First-principles data

Task: estimate the r2SCAN meta-GGA result for an In atom (bonded to 5 O; 3.38 Å from the defect) at an O vacancy (charge +2; the missing O was bonded to 1 Ga and 2 Zn; nearest metals Zn at 1.9 Å, Ga at 2.1 Å, Zn at 2.6 Å, Zn at 2.8 Å and Zn at 3.3 Å) in InGaZnO₄ in the amorphous state (remark: such values missed their lab check, which had only other elements; a learned potential made the glass).
Answer: indium-115 quadrupolar coupling C_Q -174 MHz and EFG tensor asymmetry 0.32

Task: estimate the r2SCAN+rVV10 result for the etch step (*Ge)(*Si)SiF2 → the surface without it + SiF2(g) (SiF2 leaving; once the site has reacted with 1 F2; Ge in place of one of the site's Si neighbours) on Si(100)-(2×1), with one F on each dimer atom (1.18 nm² cell) (remark: not checked against measurements).
Answer: surface reaction energy before product desorption 2.72 eV

Task: estimate the LAK result for Pt2CdZn [P4/mmm] (r2SCAN structure).
Answer: Sharvin conductance per unit area through the (001) plane 0.726 ×10¹⁵ S/m², Sharvin conductance per unit area through the (100) plane 0.651 ×10¹⁵ S/m², Sharvin conductance per unit area through the (110) plane 0.593 ×10¹⁵ S/m², Sharvin conductance per unit area through the (101) plane 0.636 ×10¹⁵ S/m² and Sharvin conductance per unit area through the (111) plane 0.612 ×10¹⁵ S/m²

Q: What does scalar-relativistic LDA give for an isolated Pd⁰–Ag⁰ atom pair (lowest electronic state found, spin-unrestricted) (remark: unlike r2SCAN's)?
A: The 2M_S at R = 1 Å is 3.

Q: What does PBEsol on r2SCAN+rVV10 geometries give for the Ru/o-ZrO₂/Ru stack in short circuit ((001)-oriented Pca2_1 film, (0001)-oriented metal) (8 cation planes thick, hcp Ru strained to fit the film, abrupt single-domain model, polarization counted from cubic fluorite) (remark: not checked against measurements; the electrode is strained by up to 5.5%)?
A: The electric field across the film thickness (negative when opposing the polarisation) is 1.0 MV/cm.

Task: estimate the PBE0-D3(BJ)//ωB97X-D3(BJ) result for gaseous NiF(dmamp) (name: (1-dimethylamino-2-methyl-2-propoxo)fluoronickel) (remark: not checked against measurements; the double hybrid and the other functionals disagree).
Answer: vertical electron affinity 0.39 eV

Q: What does (RPA+rSE)@PBEsol//r2SCAN+rVV10 give for the reaction O(surface) + 2 HF(g) → 2 F(surface) + H2O(g) on rearranged configuration of F-bearing a-HfO₂ after F-for-O substitution (5.0 O nm⁻², 2 F per O) (1.20 nm² cell) (remark: not checked against measurements; a rebuilt layer, which a real surface needn't reach; one patch of a glass that a learned potential made; rSE may overbind here)?
A: The mean differential reaction energy over the range from zero to this coverage is -1.55 eV.

Q: What does ωB97M-V//ωB97X-D3(BJ) give for gaseous Zr(OH)3 (name: trihydroxozirconium)?
A: The Zr 5s contribution to the orbital occupied by the extra electron at the optimized anion geometry is 47 %, the Zr 4d contribution to the orbital occupied by the extra electron at the optimized anion geometry is 40 %, the fraction of the relaxed anion's excess-electron orbital outside the occupied free-atom shells is 8 % and the root-mean-square (RMS) radius of the orbital occupied by the extra electron in the geometry-optimized anion is 2.4 Å.

Task: estimate the rev-vdW-DF2 result for the surface step CH₂CHCH₂* + O* → CH₂CCH₂* + OH* on the (111) face of iridium (remark: not checked against measurements).
Answer: energy change of the surface reaction, each species adsorbed on its own 0.21 eV

Task: estimate the r2SCAN+rVV10//rev-vdW-DF2 result for SiH3CH2CHCH2 adsorbed on Ni-terminated δ-Ni2Si(100) (axes b < a < c) (remark: the same calculation in rev-vdW-DF2 missed its lab check).
Answer: adsorption energy E_ads (negative = bound) -3.18 eV and formation energy taking CH₄(g), SiH₄(g) and H₂(g) as reference states 0.22 eV

Task: estimate the ωB97M-V//ωB97X-D3(BJ) result for the reaction ZnClI(g) + e⁻ → ZnI(g) + Cl⁻(g) (remark: not checked against measurements).
Answer: thermodynamic threshold energy at 0 K 0.75 eV

Task: estimate the DD-r2SCAN result for a vacancy of O in HfSiO4 [I41/amd] (net spin 0 μB at charge +2 and 1 μB at charge +1) (remark: one charge is never the lowest (negative U)).
Answer: mass-weighted structural difference ΔQ = (Σ m_i ΔR_i²)^½ between charge states +2 and +1 6.95 amu^½ Å and max. atomic displacement, +2/+1 0.84 Å

Task: estimate the r2SCAN with HSE06 band edges result for interstitial Al in zinc-blende GaP [F-43m] (in the growth that favours it most, with chemical potentials relative to the elements of -0.44 eV for Al) (remark: a lower state may be missing; an unsure finite-size correction; not checked against measurements).
Answer: formation energy in the +3 charge state with the Fermi level at the valence band maximum 1.19 eV

Q: What does r2SCAN-D4//ωB97X-D3(BJ) give for the gas-phase DEA pathway from RuH₂(PF₃)₄ to the fragment anion PF₃⁻ and its neutral counterpart RuH₂(PF₃)₃ (remark: not checked against measurements)?
A: The thermodynamic threshold energy at 0 K is 2.16 eV.

Task: estimate the HISS result for Fe substituting for Si (Fe_{Si}) in zinc blende SiGe (an ordered alloy, net spin 4 μB at charge 0 and 5 μB at charge -1) (remark: the spin is unsure; such values missed their lab check).
Answer: vertical luminescence energy for conduction-band electron capture, initial defect charge 0 1.05 eV, vertical photoionization energy for electron emission from charge state -1 1.16 eV, E_em for hole capture at q = -1 (vertical, if radiative) 0.19 eV and vertical valence-band-to-defect transition energy, initial charge 0 0.30 eV

Q: What does r2SCAN+rVV10 give for the reaction Cl* + H* → HCl(g) (recombinative desorption) at two neighbouring top atoms (C-Cl and C-H) on otherwise hydrogen-covered 4H-SiC(0001̄) (0.98 nm² cell) (remark: this method missed its lab check on barriers; the saddle may be that of another motion)?
A: The overall reaction barrier, maximum energy rise from any state to a subsequent state, including product desorption is 3.46 eV.

Q: What does PBE0-D4//rev-vdW-DF2 give for solid Co(tBu-amd)2 (molecular crystal, space group Aea2, 2 formula units per primitive cell) (remark: the same calculation in rev-vdW-DF2 missed its lab check on differences between like compounds)?
A: The energy of sublimation in the static-lattice approximation is 104.7 kJ/mol, the sublimation enthalpy ΔH_sub at 298 K is 98.8 kJ/mol and the static sublimation energy (D4 dispersion term only) is 132.9 kJ/mol.

Q: What does r2SCAN meta-GGA give for Tc on In's site in bixbyite In2O3 [Ia-3] (in its lowest form at each charge) (remark: its two charges lie on unlike sites or axes; not checked against measurements)?
A: The (2+/+) defect level above the top of the valence band is 0.74 eV, the shift per unit pressure of the (+2/+1) defect level measured from the valence band edge, E_T − E_V is -7 meV/GPa and the d[E_C − ε(+2/+1)]/dP is 41 meV/GPa.

Q: What does ωB97M-V/C-PCM//B3LYP-D4 give for the B(OH)₂-OSi(OH)₃ + H₃O⁺ acid hydrolysis reaction in water (B-O cleavage, borosilicate glass cluster model) (3 further explicit waters, etchant at 1 mol/L, associative path) (remark: this method missed its lab check; in ωB97M-V/SMD it lies below a neighboring minimum, so is no barrier from that side; probably too high, as the hydronium must stay beside the bond)?
A: The G(TS2) − G(separated reactants) for H transfer at 25 °C is 66.7 kJ/mol.

Q: What does r2SCAN meta-GGA give for an Na atom dissolved interstitially in amorphous TaC (relaxed from the largest voids, mean over sites) (remark: this method missed its lab check; a learned potential made the glass; the glass settled further at some sites; single hops understate the barrier to diffusion)?
A: The lowest single-hop migration barrier is 2.07 eV and the solution energy at the transition state of the lowest-barrier hop (bulk Na reference) is 2.70 eV.

Task: estimate the DFT (PBEsol) result for the band of the skeletal bend at Mo bonded to five F and three Ru (mixed with the skeletal bend at Ru bonded to F and 9 Ru; Ru-F stretch of F bonded to Mo and Ru; 5 modes per cell) at the reacting site after the step MoF6 → MoF5* + F* on adsorbate-free Ru(0001) (1.0 nm² cell) (remark: not checked against measurements; the product may have lower forms).
Answer: out-of-plane IR intensity per cell 11 km/mol

Q: What does r2SCAN+rVV10 give for the etch step *Ga + *OH + HF(g) + HF(g) → *Ga-F + HF(g) + H2O(g) (HF turning OH into H2O, with a second HF as the proton's relay) on (101̄0) surface of GaN with one OH bonded to each outermost gallium atom and one H to each outermost nitrogen atom (0.99 nm² cell)?
A: The final-state length of the newly formed Ga–F bond is 1.80 Å.

Task: estimate the r2SCAN on PBEsol geometries result for amorphous-phase CoAl (melt-quenched, begun with parallel moments) (remark: this functional tends to overestimate metals' moments; a learned potential made the glass).
Answer: mean size of an atom's magnetic moment 0.51 μB and largest size of an atom's magnetic moment 1.62 μB

Q: What does B2GP-PLYP-D3(BJ)//ωB97X-D3(BJ) give for the gas-phase dissociative ionization e⁻ + SnMe(NMe2)2 → Sn(NMe2)2⁺ + CH3 + 2 e⁻ (remark: not checked against measurements)?
A: The thermodynamic threshold energy at 0 K is 7.89 eV.

Q: What does RPBE//r2SCAN+rVV10 give for the reaction O-H* + HfCl4 → O-HfCl3* + HCl (first ligand exchange) on hydroxylated α-Al2O3(1-102), with 4.1 terminal OH and 4.1 bridging OH per nm² (1.22 nm² cell) (remark: r2SCAN+rVV10 missed its lab check on barriers)?
A: The activation barrier relative to an intermediate is 1.25 eV, the energy of the transition state above the separated reactants is 0.11 eV, the reverse barrier from an intermediate is 1.42 eV and the overall reaction barrier, maximum energy rise from any state to a subsequent state, including product desorption is 1.25 eV.

Q: What does HSE06 hybrid DFT give for tetragonal (P42/nmc) ZrO2 with Ni on 3.12% of the cation sites and compensating vacancies on 1.56% of the O sites (stress-free, one quasi-random Zr31NiO63 cell) (remark: not checked against measurements)?
A: The calculated band gap E_g (counting any defect levels) is 4.97 eV.

Q: What does r2SCAN + one-dimensional multiphonon theory with HSE06 coupling give for W on Zr's site in monoclinic ZrO2 [P21/c] (net spin 0 μB at charge +2 and 1 μB at charge +1) (remark: from an extrapolated curve; other routes probably dominate; such values missed their lab check badly, and real capture can be far faster)?
A: The direct non-radiative multiphonon capture cross-section for electrons at 300 K, defect initially in charge state +2 is 3.8e-16 cm².

Task: estimate the B3LYP-D4/C-PCM result for the first intermediate in the aqueous cleavage of the Si-O bond of Si(OH)3-OSiH3 (a cluster model of SiO2) by HF2⁻ with NH4⁺ (3 further explicit waters, etchant at 1 mol/L, its parts already together, associative path; at this point: adduct).
Answer: Si–O_LG distance (LG: leaving group) 1.763 Å, d(Si–F) of the new bond 1.730 Å and angle between the newly formed bond and the leaving-group bond 178 degrees

Q: What does HSE06 hybrid DFT give for an interstitial Mo atom (Moᵢ) in hexagonal cadmium monosulfide (with the pure elements as reservoirs) (remark: a lower state may be missing; a hybrid suits this metal reservoir poorly; not checked against measurements)?
A: The energy of defect formation with the Fermi level at the gap centre is 2.50 eV, the lowest-formation-energy charge state at midgap is 3 e, the formation energy in the +3 charge state with the Fermi level at the valence band maximum is -0.84 eV, the formation energy in the +2 charge state with the Fermi level at the valence band maximum is 0.36 eV, the formation energy in the +1 charge state with the Fermi level at the valence band maximum is 2.23 eV and the formation energy in the 0 charge state with the Fermi level at the valence band maximum is 4.44 eV.

Task: estimate the DFT (PBEsol) result for SrPdSi [P2₁3] (r2SCAN structure).
Answer: Sharvin conductance per unit area through the (001) plane 0.173 ×10¹⁵ S/m², Sharvin conductance per unit area through the (110) plane 0.184 ×10¹⁵ S/m² and Sharvin conductance per unit area through the (111) plane 0.189 ×10¹⁵ S/m²

Task: estimate the HSE06 hybrid DFT result for Y₂Ni₁₂As₇ [P6̄] (r2SCAN structure).
Answer: Fermi velocity averaged over the Fermi surface 3.79 ×10⁵ m/s

Task: estimate the PBEsol on r2SCAN geometries result for the three-layer (111) twin lamella in ZnTe (zinc telluride) [F4̄3m] (both faces together) (remark: not checked against measurements).
Answer: fault energy per unit area 20.8 mJ/m²